Calculated properties

## Ga$_4$Pd$_2$PtBa [R$\bar{3}$m, #166], substitutional In impurity at the Ga site (13-fold site), 1 in 16
HSE06 hybrid DFT results
density of states within about 0.4 eV of the Fermi level: 0.308 states/eV per atom

## InSrBa$_2$ [P4mm, #99]
BEEF-vdW results
density of states within about 0.4 eV of the Fermi level: 1.213 states/eV per atom

## delta-Al$_3$FeSi$_2$ [Pbcn, #60], substitutional Zn impurity at the Fe site, 1 in 4
DFT (PBEsol) results
density of states within about 0.4 eV of the Fermi level: 0.297 states/eV per atom

## In$_3$Ca$_7$O$_2$ [Cmmm, #65], neutral O vacancy, 24-atom cell
r2SCAN meta-GGA results
remark: doubtful: the average over energy may be far from the value at the Fermi level itself, and can even change the other way
density of states within about 0.4 eV of the Fermi level: 0.383 states/eV per atom

## Ta2AlC MAX phase [P63/mmc], Mn substituting for Al, 25% Mn
HSEsol results
density of states within about 0.4 eV of the Fermi level: 0.262 states/eV per atom

## Mo$_2$Ta$_8$NbTi [P$\bar{1}$, #2]
DFT-LDA results
density of states within about 0.4 eV of the Fermi level: 1.133 states/eV per atom

## PtZrSe$_2$Te$_2$ [P3m1, #156]
rev-vdW-DF2 results
density of states within about 0.4 eV of the Fermi level: 0.331 states/eV per atom

## nickel, As substitutional, 1 in 27
HSE06 hybrid DFT results
remark: doubtful: the cells may be in different spin or electronic states, so their differences needn't come from the stated change
density of states within about 0.4 eV of the Fermi level: 0.425 states/eV per atom
spin polarisation near the Fermi level: -43.62 %
net spin moment of the cell: 22.15 μB
largest spin moment on one atom: 0.971 μB

## Mo$_3$As [Pm$\bar{3}$n, #223]
rSCAN results
density of states within about 0.4 eV of the Fermi level: 0.634 states/eV per atom

## IrTa [P4/mmm, #123], substitutional Nb impurity at the Ta site, 25% Nb
revTPSS results
density of states within about 0.4 eV of the Fermi level: 0.758 states/eV per atom

## Al$_5$GaCo$_6$ [Cmmm, #65]
DFT (PBEsol) results
density of states within about 0.4 eV of the Fermi level: 0.518 states/eV per atom
shear modulus (Hill average): 115.9 GPa
Young's modulus (Hill average): 290.4 GPa
Poisson's ratio (Hill average): 0.253
longitudinal speed of sound in a polycrystal: 7.149 km/s
transverse speed of sound in a polycrystal: 4.113 km/s

## Ba$_2$As [Pnma, #62], substitutional Si impurity at the As site, 1 in 8
OFR2 results
density of states within about 0.4 eV of the Fermi level: 0.754 states/eV per atom

## Pd$_2$PtSc$_5$ [Fmmm, #69]
r2SCAN+SOC results
density of states within about 0.4 eV of the Fermi level: 1.011 states/eV per atom

## Ga$_2$AgSc$_8$ [C2/m, #12], neutral Ga vacancy, 33-atom cell
DFT (PBEsol) results
density of states within about 0.4 eV of the Fermi level: 1.301 states/eV per atom

## Pt$_7$Nb [C2/m, #12], neutral antisite Nb on the Pt sublattice (next to 12 Pt), 32-atom cell
r2SCAN meta-GGA results
density of states within about 0.4 eV of the Fermi level: 0.663 states/eV per atom

## Ru$_6$Ti$_5$As [Immm, #71]
HSE06 hybrid DFT results
density of states within about 0.4 eV of the Fermi level: 0.383 states/eV per atom